Computed values

Calculations on CdSnAsP in Ama2 (C2 order with 58% unlike pairs) with r²SCAN yield a relative energy vs. I212121 ordering of 2.363 meV atom⁻¹.

Calculations on NiIn4 in #229 with r²SCAN yield an incompressibility of 68 GPa.

With HSE06, we obtain for TbPdAl5 in #123 (remark: without LO-TO splitting) an ω_max(Γ) of 345 1/cm.

With SevenNet-0 (machine-learned potential), we obtain for Rh2Cu4Al9 in P-3m1 a volume per atom of 15 Å^3/atom.

Calculations on InB3N3P in Imm2 with rev-vdW-DF2 yield an electronic density of states near the Fermi level (within about 0.2 eV) of 0.278 states/eV per atom.

Calculations on Bi2Sb2SeTe5 in Cm with PBEsol+D3 (remark: doubtful: the gap is so narrow that the bands may be inverted) yield an electron effective mass of 0.12 m_e.

Calculations on SnPb5SeTe5 in #6 with PET-OMat-S (machine-learned potential) yield a wavenumber of the lowest-lying optical phonon at the Brillouin zone centre (negative if imaginary) of 12.63 1/cm.

Calculations on Mg2In3MnS8 in #166 (at 1 GPa) with PBEsol yield an electronic density of states near the Fermi level (within about 0.4 eV) of 0.178 states/eV per atom, a degree of spin polarisation around EF of 57.04 % and a highest spin moment of any atom of 3.629 μ_B.

With PBEsol, we obtain for MgAuF5 in P-1 (remark: doubtful) an electron effective mass of 3.31 m_e.

Calculations on MoCrIr6 in #123 with MACE-MPA-0 (machine-learned potential) yield a wavenumber of the lowest-lying optical phonon at the Brillouin zone centre (negative if imaginary) of 106.4 1/cm.

Calculations on SnPb4S2Te3 in #107 with r²SCAN yield a calculated min. direct gap of 0.157 eV.

Calculations on VCr5RhNi in P1 (on the lattice of Ta5VRhNi) with PBEsol (remark: doubtful) yield an electronic density of states near the Fermi level (within about 0.2 eV) of 1.275 states/eV per atom, a degree of spin polarisation around EF of -8.69 % and a highest spin moment of any atom of 1.915 μ_B.

Calculations on dipotassium trisulfide (K2S3) in #36 with HSE06 yield a calculated VBM–CBM gap of 2.3 eV.

Calculations on Ba3FeRuO8 in #160 with r²SCAN yield a formation enthalpy of -2.1 eV/atom.

Calculations on Y2MnRu2 in Immm with r²SCAN yield an aggregate compressional wave velocity VP of 4.590 km/s, a polycrystalline transverse sound velocity of 2.260 km/s and an elastic Debye temperature θD of 277.4 K.

Calculations on YSc3InN5 in Imm2 with MACE-MPA-0 (machine-learned potential) yield a modulus of rigidity (Hill average) of 125.3 GPa, an E_VRH of 304.3 GPa, a Poisson's ratio from the Hill-averaged bulk and shear moduli of 0.214, an aggregate compressional wave velocity VP of 7.958 km/s, a polycrystalline transverse sound velocity of 4.801 km/s and an elastic Debye temperature θD of 681.4 K.